Calculated properties

O-vacancy–2H complex near the interface of a SiO₂ overlayer on the polar Al₀.₂₅Ga₀.₇₅N faces, 1.0 Å into the a-SiO₂ layer from interface 1 with the (0001) metal face of Al₀.₂₅Ga₀.₇₅N by HSE06 (remark: one site in one model) → net spin polarization N↑ − N↓ in charge state 0 0.00 μ_B
zinc-blende GaP, antimony at the gallium position, total spin moment of 1 μB in the +1 charge state and 0 μB in the 0 charge state by DD-r2SCAN (remark: such values missed their lab check) → vertical luminescence energy for conduction-band electron capture, initial defect charge +1 0.70 eV, E_abs for electron photoemission to the conduction band from q = 0 (vertical) 1.20 eV, vertical transition energy for radiative hole capture, initial charge state 0 1.15 eV, vertical optical transition energy for hole ionization at q = +1 1.66 eV
unsupported (1̄11) nanosheet comprising 6 cationic layers of m-ZrO₂ (P21/c), bare, doped with 1 Nb for Zr and 1 N for O per 44 Å² cell, dopants in the outermost cation layer by r2SCAN on r2SCAN+rVV10 geometries (remark: the same calculation in r2SCAN+rVV10 missed its lab check) → E_seg relative to the middle of the film (negative means favorable) -0.462 eV per Nb
thermal ALD of Cu on Cu(111) from Cu(P(CH3)3)(acac), then Al(CH3)3, doses: 10 Pa for 2 s then 100 Pa for 10 s, with 5 s purges, acac: acetylacetonate by a mean-field microkinetic model on rev-vdW-DF2 (worse than guessing on published processes) (remark: this model missed its lab check; the model has no sink for the precursor's carbon, so any that stays limits growth; unlimited, CVD-like growth from an endless supply of gas) → net growth per cycle of copper at a deposition temperature of 100 °C 2300 atoms/nm²
V_O in amorphous In-Sc-O (In:Sc = 5:1 at. ratio), per-site values, averaged by r²SCAN (remark: a learned potential made the glass; not checked against measurements) → Em,min for one vacancy hop, q = +2 0.60 eV
polar orthorhombic HfO₂ (Pca2₁), nitrogen at the oxygen position, 3-fold Hf-coordinated O site, mean distance 2.10 Å, total magnetic moment 1 μB for q = +2 and 0 μB for q = +1, metastable configuration for q = +2 by DD-r2SCAN (remark: from an extrapolated curve; such barriers missed their lab check, and real ones can be far lower) → height of the crossing point above the initial-state minimum in the configuration coordinate diagram, hole capture at q = +1 0.06 eV
dissociation step Mo(PF₃)₆(ad) → Mo(PF₃)₅(ad) + PF₃(ad) on β-Mo₂N(001) with mixed Mo/N termination by harmonic transition-state theory on RPBE//rev-vdW-DF2 (remark: a lower path, on which other bonds change too, may exist; only an estimate, as no saddle converged; further bonds break past the saddle) → log₁₀(k_−1/s⁻¹), reverse step, per site with θ = 1 for each reacting adsorbate, T = 300 °C -8.9, log10 of the reactive sticking coefficient at 300 °C -26.8
3R-MoS₂ (R3m), titanium in an interstitial position by HSE06 (remark: a lower state may be missing; a less sure level; may be too deep; less sure for a partly filled d or f shell; a charge may not be stable; this method missed its lab check) → Ec − ε(0/+) 0.13 eV
Os₂Al₃ (I4/mmm), free-standing (101) nanofilm (thickness 1.27 nm), atomic layers: 21, termination: Al on both faces, as-cut spacing to next Al layer: 0.59 Å by RPBE on rescaled r2SCAN geometries (remark: not checked against measurements) → formation energy per atom relative to the bulk compound at 0 K (chemical potential of excess atoms taken from aluminum metal) 0.216 eV/atom, E_excess/A_nominal at 0 K (surplus atoms vs. metallic Al) 1.58 J/m2
gaseous PdF2, name: palladium difluoride by binary-encounter-Bethe (BEB) theory on G0W0 levels//ωB97X-D3(BJ) (remark: not checked against measurements; a ground state's spin is unsure) → peak value of the total electron ionisation cross-section Q_ion 7.77 Å², electron energy at the ionization cross section maximum 104 eV
atomic Cl adsorbed on Al/Cu-terminated θ-CuAl2(101) by detailed balance with unit sticking on r2SCAN+rVV10//rev-vdW-DF2 (remark: the same calculation in rev-vdW-DF2 missed its lab check on binding energies) → log10 k_des (s⁻¹) at 200 °C -28.0, log10 k_des (s⁻¹) at 300 °C -20.7, log10 k_des (s⁻¹) at 400 °C -15.5
orthorhombic Sb₂Se₃ (Pnma), titanium in an interstitial position, growth conditions chosen to minimise the dopant's formation energy, Ti chemical potential -2.97 eV referenced to the element by r2SCAN+rVV10 with HSE06 band edges (remark: a lower state may be missing; not checked against measurements) → E_form at the VBM (q = -2) 4.86 eV, formation energy for EF in the middle of the band gap 1.43 eV
Ti (P6₃/mmc), triangular Ti island of 10 atoms on the (0001) surface, 6×6 cell, unreconstructed, 1 ML high in bulk stacking, all edges A steps (square microfacets) by GGA-PBEsol → electron work function 3.82 eV
diffusion of the Ge interstitial or interstitialcy along the Σ13 (510)[001] symmetric tilt grain boundary in diamond-cubic Si, charge 0 by DD-PBE0 (remark: not checked against measurements) → defect formation energy difference ΔEf (segregated minus in bulk Si, negative if bound) -1.70 eV
amorphous mixed oxide of indium, gallium and zinc in the atomic proportions 2:3:1, O atom (bonded to 2 In, 1 Ga and 1 Zn; 3.90 Å from the defect) at interstitial H (charge -1; as a hydroxyl; nearest metals In at 2.6 Å, Ga at 2.8 Å, In at 2.9 Å, Ga at 3.0 Å and In at 3.1 Å) by r²SCAN (remark: not checked against measurements; a learned potential made the glass; metals trap two of the electrons, and in HSE06 such forms are almost never as stable as charge +1; includes a lasting rearrangement of the glass; without the cell's charged background, about 0.2 eV higher per unit of positive charge; with the core hole its sign may differ) → initial-state contribution to the O 1s binding energy shift from the average over O atoms in the defect-free film 0.08 eV, initial-state O 1s core-level shift (CLS) from the same atom's binding energy in the pristine structure 0.22 eV
amorphous form of In₂O₃, O atom (neighbours In at 2.06 Å (which has 5 O), In at 2.08 Å (5 O), In at 2.08 Å (5 O); 2.52 Å from the defect) at an O vacancy (charge +2; the missing O was bonded to 4 In; nearest metals In at 2.4 Å, In at 2.4 Å, In at 2.4 Å, In at 2.5 Å and In at 3.1 Å), 1 eV line broadening, absolute energy scale set by the measured peak of ZnO by r2SCAN with a full core hole (remark: such values missed their lab check; a learned potential made the glass) → 5th peak energy in O K-XANES (of 5 peaks) 544.2 eV
a-SiO₂ (normal density, bond-switching model), reaction Si-O + HBr → Si-Br + H-O of one molecule with one Si-O bond, one typical bond, r = 1.61 Å, θ(Si–O–Si) = 146°, nearest neighbors of attacked Si: 4 O, of leaving O: 2 Si by PBE0-D3(BJ) on r2SCAN+rVV10 geometries (remark: barely checked against measurements; the glass is a bond-switching model; probably about 0.2 eV too low, to judge by coupled cluster on molecules; the attacked bond doesn't fully break) → transition-state energy relative to the gas-phase molecule and pristine glass 2.10 eV, ΔE‡ relative to the molecule's lowest minimum beside the bond 1.00 eV
reactant complex of the gas-phase abstraction Rh(EtCp)(CO)2 + F → Rh(cyclo[C(CHCH3)CHCHCHCH])(CO)2 + HF, multiplicity = 2 by r2SCAN-D4//ωB97X-D3(BJ) (remark: not checked against measurements) → ΔH(298 K) relative to separated reactants -201.1 kJ/mol
uncovered (110) face of molybdenum, band of the rock of CH3 bonded to Al (mixed with the Al-C stretch of CH3 bonded to Al; the higher in wavenumber of 2 such; one mode per cell) at the reacting site after the step AlMe2(OiPr) → AlMe(OiPr)* + Me*, cell covering 1.1 square nanometres by r2SCAN+rVV10 (remark: the product may have lower forms) → portion of the band attributable to the stated motion 58 %
Re at the coincidence interface of Cu(111) with bcc Ta(110), one solute atom per 0.78 nm², matched at 14:10 surface cells, rotated by 10.2°, Ta strained by 3.1% and -2.7% by r²SCAN (remark: not checked against measurements; an idealized interface, with no sites tried inside the Ta; the conductor would break within itself first) → free-surface segregation energy of a solute from a substitutional site in bulk Cu to the Cu fracture surface (negative if bound) 0.02 eV
monoclinic Ga₂O₃, lithium in an interstitial position complexed with carbon at the oxygen position, charge 0, spin 1/2, on the O site with 4 Ga at a mean 2.01 Å, about C1 symmetry, nucleus: Ga with 3 O at 1.82 to 1.94 Å, 1 C at 1.92 Å and 1 Li at 2.33 Å, 1.92 Å from the atom with the most spin by PBEsol on HSE06 geometries (remark: this charge is never the stable one; the isotropic part lacks core polarization) → Fermi contact term for ⁶⁹Ga -124 MHz, b(⁶⁹Ga) (axial hf term, A∥ = a + 2b) 3.92 MHz
fluorinated m-ZrO₂(001) (7.5 bridging F nm⁻²), recoil ejection of O from the surface, 12.27 eV primary knock-on atom O, 1.75 Å deeper than the outermost atom, 3 O–Zr bonds to the slab, directed along the normal toward vacuum, 1.07 nm² cell, 0 K, one simulation by r2SCAN molecular dynamics → elevation of O relative to its starting height at an elapsed time of 4.48 fs 0.54 angstrom, elevation of O relative to its starting height at an elapsed time of 9.2 fs 1.08 angstrom, elevation of O relative to its starting height at an elapsed time of 13.49 fs 1.52 angstrom, elevation of O relative to its starting height at an elapsed time of 19.48 fs 2.05 angstrom, elevation of O relative to its starting height at an elapsed time of 26.56 fs 2.59 angstrom, elevation of O relative to its starting height at an elapsed time of 33.38 fs 3.03 angstrom
chlorinated rutile TiO2(110), with 2.6 terminal Cl and 2.6 bridging Cl per nm², recoil ejection of TiCl from the surface, TiCl recoiling as a unit along the outward normal, bound to the surface by 5 Ti–O bonds, its Ti initially 2.21 Å below the uppermost atom, 1.15 nm² supercell at 0 K by r²SCAN (remark: not checked against measurements) → rigid separation energy of neutral TiCl from the surface (no atoms relaxed) 16.45 eV
an extra Co atom in amorphous Ta2O5, charge +2, Fermi level at mid-gap, mean over cells' lowest sites by HSE06 on r2SCAN geometries (remark: not checked against measurements; a learned potential made the glass) → dissolution energy with respect to a free Co atom -5.43 eV